DFT results

Formula & System & Theory & Remark & Result \\
\hline
amorphous InGaZnO4 of low density (5.53 g/cm³) & O atom (bonded to 2 In and 2 Zn; 2.68 Å from the defect) at interstitial H (charge -1; as H on metal; nearest metals Zn at 1.7 Å, In at 1.9 Å, Zn at 2.9 Å, In at 2.9 Å and In at 3.4 Å) & LAK on r2SCAN geometries & such values missed their lab check; a learned potential made the glass; usually not the lowest form at this charge & quadrupole coupling C_Q of ¹⁷O 1.53 MHz \\
reaction AlH2* + CuI* → AlH2I* + Cu* on Cu(111) & - & rev-vdW-DF2 & this method missed its lab check; close to its periodic image, so may depend on the cell's size; a lower minimum lies just before the saddle; the top lies below the separated reactants or products & activation barrier from the separately adsorbed reactants -0.08 eV \\
gas-phase reaction TiCl3(StBu) → TiCl3(SH) + Me2C=CH2 & - & ωB97M-V & - & magnitude of the transition state's imaginary frequency 114 cm-1; C-H distance in the transition state (breaking bond) 1.157 Å; S-C distance in the transition state (breaking bond) 3.394 Å; S-H distance in the transition state (forming bond) 2.325 Å \\
amorphous Ga$_2$O$_3$ (a-Ga$_2$O$_3$) & O atom (bonded to 3 Ga at 1.82 to 1.92 Å), defect-free, melt-quenched sample 1 & LAK on r2SCAN geometries & such values missed their lab check; a learned potential made the glass & quadrupole coupling C_Q of ¹⁷O 5.03 MHz \\
ZB GaAs & antisite Ga on the As sublattice (GaAs), charge +1, spin 3/2, about Td symmetry, nucleus: Ga with 3 As at 2.44 Å and 1 Ga at 2.56 Å, 2.56 Å from the atom with the most spin, mean of 4 alike & PBEsol on HSE06 geometries & the ground state is unsure; the isotropic part lacks core polarization & isotropic ⁶⁹Ga hyperfine coupling a 67.0 MHz; axial ⁶⁹Ga hyperfine coupling b (A∥ = a + 2b) 16.4 MHz \\
clean GaN(10$\bar{1}$0) surface under +3.0% in-plane strain & neutral O atom on N's site, in-plane supercell area 1.40 nm² & r2SCAN+rVV10 & includes a rearrangement of the surface & mean length of the O atom's bonds to the host (in the fourth atomic layer) 2.06 Å \\
clean (0001) facet of α-phase Al$_2$O$_3$ & ordered monolayer of the thiol C10H5F17S (R-SH → RS* + H*, R = 1H,1H,2H,2H-perfluorodecyl, H* on a surface anion) & BEEF-vdW on rev-vdW-DF2 geometries & this kind of calculation missed its lab check; at one density or more, a surface atom has sunk, which raises the work function, and another form may be as low & packing density with the lowest energy per molecule (out of 2.04, 2.56 and 3.41) 2.04 molecules/nm² \\
wurtzite Al$_{0.67}$Sc$_{0.33}$N doped with 8.33% B on the cation sites & (0001) thin film under -2% biaxial strain, one quasirandom Al$_{28}$Sc$_{16}$B$_4$N$_{48}$ supercell & DFT-PBEsol & the same calculation in r2SCAN+rVV10 missed its lab check & electromechanical coupling kt² 9.0 % \\
gas-phase reaction TiI4 + N2H4 → Ti(NH2NH)I3 + HI & - & ωB97X-D3(BJ) & - & transition-state entropy at 298 K and 1 bar (relative to the separated reactants, singlet path, step 1 of 2) -167.8 J/(mol K); zero-point contribution to the transition-state enthalpy (relative to the separated reactants, singlet path, step 1 of 2) 2.7 kJ/mol \\
O vacancy near the amorphous HfO$_2$/amorphous Al$_2$O$_3$ interface & mixed Al/Hf coordination (1 Al, 2 Hf), 0.3 Å inside a-Al$_2$O$_3$ from interface 2 & DFT-HSE06 & one site in one model; one charge is only metastable; the glass itself may hold the carrier; the defect moves or rebonds away from this site; not converged with the cell's size; a lower structure may be missing; this method missed its lab check; includes rebonding & vertical level above valence band of amorphous HfO2 (charge +1 to +2) 1.56 eV; mass-weighted displacement ΔQ between the charge states (+2/+1) 17.8 amu^½ Å \\
reaction of F⁻ with the SiGe oxide cluster model Si(OH)$_3$-OGe(OH)$_3$ that breaks the Si–O bond in aqueous solution & 3 added explicit waters, c(etchant) = 1 mol/L, along the associative path & PBE0-D3(BJ)/SMD//B3LYP-D4 & this method missed its lab check & Gibbs energy barrier at 25 °C (largest rise from the reactants or any minimum reached first) 52.7 kJ/mol; log10 of the Eyring rate per bond in s⁻¹ (25 °C, 1 mol/L of etchant) 3.6 \\
O vacancy with added N near the amorphous SiO$_2$/amorphous InGaZnO$_4$ interface & within non-crystalline InGaZnO$_4$, 1.3 Å from interface no. 1 & DFT-HSE06 & one site in one model; shallow levels aren't counted; the passivant doesn't stay bonded at the defect; includes a wider rearrangement of the stack & stable charge with the Fermi level at the VBM of amorphous InGaZnO4 4 e; stable charge with the Fermi level at the CBM of amorphous InGaZnO4 -1 e \\